formula, symmetry, case, functional, remark, surface energy σ [J/m^2]
PtCd2In (10-11) surface, "P63/mmc, hexagonal", -, RPBE, -, 0.58
Nd3Ir (010) surface, "Pnma, orthorhombic", -, r2SCAN, -, 0.85
PrRu4Sb12, Im-3, (301) surface, r2SCAN, -, 1.03
TaPt3, P21/m, (201) surface, r2SCAN, -, 2.24
Cd3Te2Se (33-1) surface, "Cc, monoclinic", -, r²SCAN+rVV10, -, 0.40
HfCoAs (210) surface, "Pnma, orthorhombic", non-spin-polarized, r2SCAN, -, 1.60
Sr2NbMoO6 (31-1) surface, "C2/m, monoclinic", -, r²SCAN+rVV10, -, 1.61
TaFe2B2 (102) surface, "Pmc21, orthorhombic", -, r2SCAN, -, 2.70
Zr2GeAsTe2 (001) surface, "P-4m2, tetragonal", -, r²SCAN+D4, -, 0.15
Ti2NbMo2 (01-12) surface, "R-3m, rhombohedral", -, r2SCAN, -, 2.59
Fe3Al2Si4 (110) surface, "Cmcm, orthorhombic", non-spin-polarized, r2SCAN, -, 1.93
TlCuHf2Se5 (041) surface, "Cmcm, orthorhombic", -, r²SCAN+rVV10, -, 0.36
W2Si, I4/mcm, (112) surface, r2SCAN, -, 2.63
ScCoSi (201) surface, "Pnma, orthorhombic", -, r2SCAN, -, 1.92
Mn3Pd7 (100) surface, "Cmmm, orthorhombic", -, r2SCAN, -, 1.76
rhombohedral lanthanum gallate (10-14) surface, -, -, r2SCAN, -, 1.19
BiInO4 (11-1) surface, "P2/c, monoclinic", -, r²SCAN+rVV10, -, 1.35
Be2PbGeP4 (112) surface, "I-4, tetragonal", -, r2SCAN, may be polar, 0.90
Hg4Se3S (0001) surface, "P3221, trigonal", -, r²SCAN+rVV10, -, 0.41
chalcopyrite zinc germanium arsenide (211) surface, -, -, r²SCAN+rVV10, -, 0.91
SrP2 (010) surface, "P21/c, monoclinic", -, r2SCAN, may be polar, 0.83
SrYPd2 (102) surface, "P4/mmm, tetragonal", -, r²SCAN+rVV10, -, 1.09
CdZn3Se4, Pmn21, (100) surface, r²SCAN+rVV10, -, 0.48
Y8As3S4 (010) surface, "C2/m, monoclinic", -, r2SCAN, -, 0.71
Y7Ag3 (21-30) surface, "P63mc, hexagonal", -, r2SCAN, -, 1.04
LTT La2CoO4 (101) surface, -, -, r2SCAN, may be polar, 1.15
CoCdIn2 (112) surface, "P42/mnm, tetragonal", non-spin-polarized, RPBE, -, 0.73
TiIrGe, Ima2, (231) surface, r2SCAN, -, 1.57
Ag15CuCd8Si8S32 (100) surface, "P1, triclinic", -, r2SCAN, -, 0.28
CuGa15Bi8P8 (22-1) surface, "C2, monoclinic", -, r²SCAN+rVV10, -, 0.70
Zn2SiSe4, I-4, (001) surface, r2SCAN, -, 0.50
La16MnO16Se3S8, Fmm2, (103) surface, r2SCAN, -, 0.72